Compound & Functional & Calculated energy gap between occupied and unoccupied states [eV] \\
\hline
rhombohedral Bi$_{2}$Se$_{3}$ & PBE+D3(BJ) & 0.155 \\